Computed values

| Formula | System | Theory | Remark | Result |
|---|---|---|---|---|
| cyclo[C(CH(CH3)2)CHCC(CH3)(O)CHCH]_ad + O_ad → cyclo[C(CH(CH2)(CH3))CHCC(CH3)(O)CHCH]_ad + OH_ad on the (10-15) surface of Ru | - | optB88-vdW//rev-vdW-DF2 | not checked against measurements | reaction energy E_rxn, non-interacting separate adsorbates 0.03 eV |
| dissociation of adsorbed CH3C(CH2)CH3 into adsorbed CH3C(CH2)CH2 and H on Mo(321) | - | RPBE//rev-vdW-DF2 | not checked against measurements | reaction energy E_rxn, non-interacting separate adsorbates -0.76 eV |
| a-HfO2 with a surface OH coverage of 6.7 per nm² | reaction O-H* + Hf(MeCp)2Me2 → O-Hf(MeCp)2Me* + CH4 (Hf(MeCp)2Me2 = dimethylbis(methylcyclopentadienyl)hafnium) at a full inhibitor layer of butanethiol (bound by BuSH + OH* → C4H9S* + H2O; 3.3 per nm²), cell footprint 1.19 nm² | HSE06-D3(BJ)//r²SCAN+rVV10 | not checked against measurements; a surface atom is drawn up, over an unknown barrier; one patch of a glass that a learned potential made | reaction energy with the products still adsorbed, referenced to the separated reactants -0.43 eV; energy of the separated products relative to the separated reactants -0.89 eV |
| CoSi2(111), Si-terminated: cyclo[C(CHCH3)CHCHCHCH]* → CH3CHC(CH)CHCHCH* | - | RPBE//rev-vdW-DF2 | not checked against measurements | reaction energy E_rxn, non-interacting separate adsorbates 0.34 eV |
| a-SiO2 with a surface OH coverage of 4.1 per nm² | reaction [C2H3O2]* + Ru(EtCp)2 → EtCp* + [C2H3O2]Ru(EtCp) (Ru(EtCp)2 = bis(ethylcyclopentadienyl)ruthenium) at a full inhibitor layer of acetic acid (bound by AcOH + OH* → C2H3O2* + H2O; 3.4 per nm²), cell footprint 1.45 nm² | optB88-vdW//r²SCAN+rVV10 | not checked against measurements; one patch of a glass that a learned potential made; the slab has a lower form | reaction energy with the products still adsorbed, referenced to the separated reactants 1.38 eV; energy of the separated products relative to the separated reactants 2.66 eV |
| conversion of surface-bound cyclo[CCH2CH2CHCHCH2CH2CH] to cyclo[CCH2CH2CCHCH2CH2CH] by O adatoms, with OH* as co-product, on Ir(211) | - | optB88-vdW//rev-vdW-DF2 | not checked against measurements | reaction energy E_rxn, non-interacting separate adsorbates -0.08 eV |
| elementary step CHC* → C2* + H* at the N/Ti-terminated (100) surface of TiN | - | optB88-vdW//rev-vdW-DF2 | not checked against measurements | reaction energy E_rxn, non-interacting separate adsorbates 1.47 eV |
| CH3CNC(CH3)NC(CH2)CH2* ⟶ CH2C(CH2)NC(CH3)NCCH2* + H* at the Ni-terminated (100) facet of δ-phase Ni2Si (lattice constants b < a < c) | - | RPBE//rev-vdW-DF2 | not checked against measurements | reaction energy E_rxn, non-interacting separate adsorbates 0.36 eV |
| the reaction SiH3SiH2SiH2* → SiH3SiH2* + SiH2* on Si-terminated tetragonal WSi2(112) | - | r²SCAN+rVV10//rev-vdW-DF2 | not checked against measurements | reaction energy E_rxn, non-interacting separate adsorbates -0.69 eV |
| the reaction SiFN(CH3)2* → N(CH3)2* + SiF* on Si-terminated C54-TiSi2(111) | - | rev-vdW-DF2 | not checked against measurements | reaction energy E_rxn, non-interacting separate adsorbates 0.16 eV |
| Si(100)-(2×1), with one H on each dimer atom | reaction Si-H* + B2H6 → Si-B2H5* + H2 (ligand exchange on a hydrogen-ended surface), 1.18 nm² cell | ωB97M-V//r²SCAN+rVV10 | not checked against measurements; other bonds change too | overall reaction energy, from separated reactants to separated products 0.03 eV; reaction energy excluding product desorption (separated reactants to adsorbed products) -0.02 eV; E_des of the gaseous product 0.05 eV |
| reaction cyclo[CH2CH2CH2CH2CH2]* → cyclo[CH2CH2CH2CH2CH]* + H* on Si-terminated Mo3Si(110) | - | r²SCAN+rVV10//rev-vdW-DF2 | not checked against measurements | reaction energy E_rxn, non-interacting separate adsorbates 0.10 eV |
| reaction MoH2Cp2* + H* → MoH2(Cp)* + CpH* on Si-terminated hexagonal MoSi2(10-11) | - | rev-vdW-DF2 | this method puts whole depositions too far uphill | reaction energy E_rxn, non-interacting separate adsorbates -1.86 eV |
| bare Cu(111) | reaction HfCp2Cl2 → Hf(C5H5)Cl2* + C5H5* (HfCp2Cl2 = dichlorobis(cyclopentadienyl)hafnium), 0.88 nm² cell | r²SCAN+rVV10 | not checked against measurements | reaction energy with the products still adsorbed, referenced to the separated reactants -1.23 eV |